First-principles data

crystal & symmetry & case & method & remark & surface energy [J/m²] \\
\hline
Mn$_{2}$Pd(311) slab & #227 & - & DFT-r2SCAN & - & 0.99 \\
Cr$_{3}$Co$_{2}$SiC(100) slab & #227 & - & DFT-r2SCAN & - & 2.83 \\
Mg$_{2}$SiO$_{3}$(OH)$_{2}$(0001) slab & #157 & - & r²SCAN+rVV10 & may be polar & 0.58 \\
Na$_{3}$CdOF$_{3}$(110) slab & #123 & - & DFT-r2SCAN & - & 0.52 \\
Fr$_{3}$ScF$_{6}$(331) slab & #225 & - & DFT-r2SCAN & - & 0.28 \\
Zr5N6 & Cmcm & (001) surface & DFT-r2SCAN & - & 1.43 \\
Sc$_{4}$CoPd$_{3}$Bi$_{4}$(210) slab & #215 & - & r²SCAN+rVV10 & - & 1.40 \\
Co$_{3}$Ni$_{4}$Cu(104) slab & #123 & - & DFT-r2SCAN & - & 2.17 \\
TcRu3 & Pmm2 & (111) surface & DFT-r2SCAN & - & 3.19 \\
ZrTi$_{3}$CrMn$_{3}$Fe$_{4}$(010) slab & #6 & - & DFT-r2SCAN & - & 2.23 \\
pyrochlore gadolinium hafnate(111) slab & - & - & DFT-r2SCAN & may be polar & 1.62 \\
Zr3C2Sb & P63/mmc & (0001) surface & DFT-r2SCAN & - & 1.49 \\
Y$_{3}$Zr$_{2}$N$_{4}$(01-13) slab & #164 & - & r²SCAN+rVV10 & - & 1.45 \\
Pt$_{3}$AlO$_{2}$(0001) slab & #166 & - & DFT-r2SCAN & - & 1.30 \\
Cr$_{6}$SbSe$_{5}$(11-22) slab & #189 & - & r²SCAN+rVV10 & - & 0.77 \\
CsAg(NO3)F & P-6m2 & (10-13) surface & DFT-r2SCAN & - & 0.22 \\
MgNi$_{3}$Pd$_{4}$(114) slab & #123 & - & DFT-r2SCAN & - & 1.53 \\
SiI2F2 & Fmm2 & (120) surface & DFT-r2SCAN & - & 0.03 \\
BaSrCa$_{2}$Si$_{2}$(012) slab & #31 & - & DFT-r2SCAN & may be polar & 0.74 \\
WMn$_{4}$SiB$_{2}$(102) slab & #140 & - & DFT-r2SCAN & - & 2.18 \\
InSn$_{2}$As(011) slab & #59 & - & r²SCAN+rVV10 & - & 0.73 \\
Rb3AsTeSeS2 & Pnma & (011) surface & DFT-r2SCAN & - & 0.18 \\
ScRuIr$_{5}$SnB(011) slab & #44 & - & DFT-r2SCAN & - & 2.21 \\
cristobalite-type boron arsenate(112) slab & #82 & - & r²SCAN+rVV10 & - & 0.94 \\
Li2NiMo3N6 & P63/mcm & (11-23) surface & DFT-r2SCAN & - & 1.81 \\
NbWB$_{2}$(114) slab & #109 & - & DFT-r2SCAN & - & 3.20 \\
Nb3Zn & Pm-3n & (111) surface & DFT-r2SCAN & - & 2.06 \\
MnPd$_{2}$Zn(100) slab & #51 & - & DFT-r2SCAN & - & 1.55 \\
BaSrTi2O6 & P4/mmm & (100) surface & DFT-r2SCAN & - & 1.18 \\
K$_{2}$[B(OH)$_{3}$](C$_{4}$H$_{2}$O$_{4}$) & #19 & (001) surface & DFT-r2SCAN & - & 0.15 \\
Mn$_{2}$Fe$_{5}$GaN$_{8}$(203) slab & #35 & - & DFT-r2SCAN & - & 1.72 \\
Al2V3O6 & C2/m & (110) surface & r²SCAN+U & - & 1.59 \\